According to MACE-MPA-0 (machine-learned potential), RbNaSe (space group P4/nmm, #129) has a C44 of 10.70 GPa, a Poisson's ratio (Voigt–Reuss–Hill average) of 0.269, a longitudinal sound velocity vl (polycrystalline) of 3.272 km/s, an aggregate shear-wave velocity VS of 1.838 km/s and a Debye temperature from elastic wave velocities of 192.2 K.

According to PET-OMat-S (machine-learned potential), V2Mn (space group I4/mmm) has a C44 of 79.10 GPa, a Poisson's ratio (Voigt–Reuss–Hill average) of 0.315, a longitudinal sound velocity vl (polycrystalline) of 6.874 km/s, an aggregate shear-wave velocity VS of 3.573 km/s and a Debye temperature from elastic wave velocities of 515.3 K.

At the PET-MAD-S 1.6 (machine-learned potential) level, In4NP2As (space group P3m1, #156) shows a C44 of 26.10 GPa, a Poisson's ratio (Voigt–Reuss–Hill average) of 0.313, a Vickers hardness (empirical model) of 4.591 GPa, a longitudinal sound velocity vl (polycrystalline) of 4.564 km/s, an aggregate shear-wave velocity VS of 2.379 km/s and a Debye temperature from elastic wave velocities of 276.4 K.

At the PET-MAD-S 1.6+D3(BJ) (machine-learned potential) level, Mg3SeTe2 (space group I-4m2, #119) shows a C44 of 21.33 GPa, a Poisson's ratio (Voigt–Reuss–Hill average) of 0.336, a longitudinal sound velocity vl (polycrystalline) of 4.037 km/s, an aggregate shear-wave velocity VS of 2.006 km/s and a Debye temperature from elastic wave velocities of 214.4 K.

According to SevenNet-l3i5 (machine-learned potential), Mg2PtAg (space group P4/mmm, #123) has a C44 of 36.39 GPa, a Poisson's ratio (Voigt–Reuss–Hill average) of 0.413, a longitudinal sound velocity vl (polycrystalline) of 3.745 km/s, an aggregate shear-wave velocity VS of 1.443 km/s and a Debye temperature from elastic wave velocities of 189.1 K.

According to PET-MAD-S 1.6 (machine-learned potential), MgGa2GeN4 (space group I-42m, #121) has a C44 of 153.8 GPa, a Poisson's ratio (Voigt–Reuss–Hill average) of 0.255, a longitudinal sound velocity vl (polycrystalline) of 7.691 km/s, an aggregate shear-wave velocity VS of 4.412 km/s and a Debye temperature from elastic wave velocities of 645.6 K.

According to HSE06 hybrid DFT, PdGa2 (space group Fm-3m, #225) has a C44 of 23.84 GPa, a Poisson's ratio (Voigt–Reuss–Hill average) of 0.414, a longitudinal sound velocity vl (polycrystalline) of 4.089 km/s, an aggregate shear-wave velocity VS of 1.563 km/s and a Debye temperature from elastic wave velocities of 203.5 K.

At the SevenNet-l3i5 (machine-learned potential) level, InAl4PAs4 (space group R3m, #160) shows a C44 of 25.48 GPa, a Poisson's ratio (Voigt–Reuss–Hill average) of 0.294, a Vickers hardness (empirical model) of 4.506 GPa, a longitudinal sound velocity vl (polycrystalline) of 5.184 km/s, an aggregate shear-wave velocity VS of 2.798 km/s and a Debye temperature from elastic wave velocities of 321.8 K.

At the MACE-MPA-0 (machine-learned potential) level, LaPt2AgSi2 (space group P-3m1) shows a C44 of 45.73 GPa, a Poisson's ratio (Voigt–Reuss–Hill average) of 0.341, a longitudinal sound velocity vl (polycrystalline) of 4.131 km/s, an aggregate shear-wave velocity VS of 2.032 km/s and a Debye temperature from elastic wave velocities of 255.2 K.

According to PET-OMat-S (machine-learned potential), Cd2HgMgS4 (space group R3m, #160) has a C44 of 15.50 GPa, a Poisson's ratio (Voigt–Reuss–Hill average) of 0.349, a longitudinal sound velocity vl (polycrystalline) of 4.036 km/s, an aggregate shear-wave velocity VS of 1.943 km/s and a Debye temperature from elastic wave velocities of 220.8 K.

At the PET-MAD-S 1.6 (machine-learned potential) level, Rb2NaLiSe2 (space group P-4m2, #115) shows a C44 of 10.24 GPa, a Poisson's ratio (Voigt–Reuss–Hill average) of 0.278, a longitudinal sound velocity vl (polycrystalline) of 3.386 km/s, an aggregate shear-wave velocity VS of 1.878 km/s and a Debye temperature from elastic wave velocities of 203.1 K.

At the SevenNet-0 (machine-learned potential) level, Sr2ScTaO6 (space group P4/mmm, #123) shows a C44 of 78.81 GPa, a Poisson's ratio (Voigt–Reuss–Hill average) of 0.257, a longitudinal sound velocity vl (polycrystalline) of 6.624 km/s, an aggregate shear-wave velocity VS of 3.790 km/s and a Debye temperature from elastic wave velocities of 524.6 K.

At the PET-MAD-S 1.6+D3(BJ) (machine-learned potential) level, ordered Sc0.5In0.5N (space group R3m, #160) shows a C44 of 37.58 GPa, a Poisson's ratio (Voigt–Reuss–Hill average) of 0.347, a longitudinal sound velocity vl (polycrystalline) of 6.216 km/s, an aggregate shear-wave velocity VS of 3.009 km/s and a Debye temperature from elastic wave velocities of 408.9 K.

At the PET-OMat-S (machine-learned potential) level, VMnGa (space group I4mm, #107) shows a C44 of 90.24 GPa, a Poisson's ratio (Voigt–Reuss–Hill average) of 0.270, a longitudinal sound velocity vl (polycrystalline) of 5.644 km/s, an aggregate shear-wave velocity VS of 3.170 km/s and a Debye temperature from elastic wave velocities of 448.0 K.

According to PET-OMat-S (machine-learned potential), In3Sn (space group I4/mmm, #139) has a C44 of 9.64 GPa and a Poisson's ratio (Voigt–Reuss–Hill average) of 0.440.

According to MACE-MPA-0 (machine-learned potential), SmIr2Ge2 (space group I4/mmm, #139) has a C44 of 60.32 GPa, a Poisson's ratio (Voigt–Reuss–Hill average) of 0.290, a longitudinal sound velocity vl (polycrystalline) of 4.341 km/s, an aggregate shear-wave velocity VS of 2.361 km/s and a Debye temperature from elastic wave velocities of 298.4 K.

At the MACE-MPA-0 (machine-learned potential) level, MoGeAs (space group P4/nmm, #129) shows a C44 of 85.96 GPa and a Poisson's ratio (Voigt–Reuss–Hill average) of 0.359.

According to PET-MAD-S 1.6 (machine-learned potential), Al5B2P2Sb5 (space group R3m, #160) has a C44 of 33.66 GPa, a Poisson's ratio (Voigt–Reuss–Hill average) of 0.280, a Vickers hardness (empirical model) of 5.068 GPa, a longitudinal sound velocity vl (polycrystalline) of 5.157 km/s, an aggregate shear-wave velocity VS of 2.851 km/s and a Debye temperature from elastic wave velocities of 328.9 K.

According to PET-OMat-S (machine-learned potential), Zr2Ru3Si (space group R-3m, #166) has a C44 of 35.58 GPa, a Poisson's ratio (Voigt–Reuss–Hill average) of 0.385, a longitudinal sound velocity vl (polycrystalline) of 5.290 km/s, an aggregate shear-wave velocity VS of 2.288 km/s and a Debye temperature from elastic wave velocities of 304.1 K.

At the PET-OMat-S (machine-learned potential) level, K2InBiI6 (space group R3, #146) shows a C44 of 5.80 GPa, a maximum zone-centre phonon frequency ω_max of the modelled cell of 102.7 1/cm, a Poisson's ratio (Voigt–Reuss–Hill average) of 0.331, a longitudinal sound velocity vl (polycrystalline) of 2.046 km/s, an aggregate shear-wave velocity VS of 1.029 km/s and a Debye temperature from elastic wave velocities of 93.82 K.

According to SevenNet-0 (machine-learned potential), Pt2Zn2Sn (space group P-3m1) has a C44 of 15.15 GPa, a Poisson's ratio (Voigt–Reuss–Hill average) of 0.429, a longitudinal sound velocity vl (polycrystalline) of 3.513 km/s, an aggregate shear-wave velocity VS of 1.238 km/s and a Debye temperature from elastic wave velocities of 158.8 K.

According to PET-MAD-S 1.6 (machine-learned potential), GaAl5N4P2 (space group P3m1) has a C44 of 72.22 GPa, a Poisson's ratio (Voigt–Reuss–Hill average) of 0.283, a Vickers hardness (empirical model) of 11.27 GPa, a longitudinal sound velocity vl (polycrystalline) of 8.559 km/s, an aggregate shear-wave velocity VS of 4.705 km/s and a Debye temperature from elastic wave velocities of 660.0 K.

According to PET-MAD-S 1.6 (machine-learned potential), Li4Rh4PbSi3 (space group I4mm) has a C44 of 16.07 GPa and a Poisson's ratio (Voigt–Reuss–Hill average) of 0.268.

According to PBEsol+D3(BJ), RbCd4P2As (space group R-3m) has a C44 of 24.27 GPa, a Poisson's ratio (Voigt–Reuss–Hill average) of 0.280, a longitudinal sound velocity vl (polycrystalline) of 3.768 km/s, an aggregate shear-wave velocity VS of 2.084 km/s and a Debye temperature from elastic wave velocities of 239.6 K.

At the Stillinger-Weber (force field) level, Cd2Zn5Se7 (space group R3m, #160) shows a C44 of 24.15 GPa, a Poisson's ratio (Voigt–Reuss–Hill average) of 0.295, a longitudinal sound velocity vl (polycrystalline) of 4.325 km/s, an aggregate shear-wave velocity VS of 2.331 km/s and a Debye temperature from elastic wave velocities of 268.2 K.

According to PET-OMat-S+D3(BJ) (machine-learned potential), ZnIn2GeO6 (space group R-3, #148) has a C44 of 49.76 GPa, a Poisson's ratio (Voigt–Reuss–Hill average) of 0.304, a longitudinal sound velocity vl (polycrystalline) of 5.697 km/s, an aggregate shear-wave velocity VS of 3.025 km/s and a Debye temperature from elastic wave velocities of 448.2 K.

At the DFT-LDA level, Zn2SnS4 (space group I-42m, #121) shows a C44 of 39.87 GPa, a maximum zone-centre phonon frequency ω_max of the modelled cell of 344.4 1/cm, a Poisson's ratio (Voigt–Reuss–Hill average) of 0.254, a longitudinal sound velocity vl (polycrystalline) of 4.430 km/s, an aggregate shear-wave velocity VS of 2.544 km/s and a Debye temperature from elastic wave velocities of 305.3 K.

According to PET-OMat-S (machine-learned potential), Ti2NiAg (space group P4mm, #99) has a C44 of 77.14 GPa, a Poisson's ratio (Voigt–Reuss–Hill average) of 0.311, a longitudinal sound velocity vl (polycrystalline) of 5.177 km/s, an aggregate shear-wave velocity VS of 2.711 km/s and a Debye temperature from elastic wave velocities of 363.1 K.

At the MACE-MPA-0 (machine-learned potential) level, Al5P2AsSb2 (space group R3m, #160) shows a C44 of 28.88 GPa, a Poisson's ratio (Voigt–Reuss–Hill average) of 0.313, a Vickers hardness (empirical model) of 4.679 GPa, a longitudinal sound velocity vl (polycrystalline) of 5.709 km/s, an aggregate shear-wave velocity VS of 2.979 km/s and a Debye temperature from elastic wave velocities of 341.6 K.

At the DFT (PBEsol) level, GdInAl3 (space group I4mm) (remark: not the ground state) shows a C44 of -4.30 GPa and a maximum atom-resolved spin moment of 6.966 μB.

At the PET-MAD-S 1.6+D3(BJ) (machine-learned potential) level, ScZn3InO6 (space group R3m, #160) shows a C44 of 44.88 GPa, a Poisson's ratio (Voigt–Reuss–Hill average) of 0.356, a longitudinal sound velocity vl (polycrystalline) of 6.312 km/s, an aggregate shear-wave velocity VS of 2.987 km/s and a Debye temperature from elastic wave velocities of 432.7 K.

At the DFT (PBEsol) level, Sb2ScAlO6 (space group R3m, #160) shows a C44 of 23.59 GPa, a maximum zone-centre phonon frequency ω_max of the modelled cell of 744.8 1/cm, an enthalpy of mixing ΔH_mix from the R3m end members SbAlO3 and SbScO3 of 11.59 meV/atom, a Poisson's ratio (Voigt–Reuss–Hill average) of 0.316, a longitudinal sound velocity vl (polycrystalline) of 5.374 km/s and an aggregate shear-wave velocity VS of 2.785 km/s.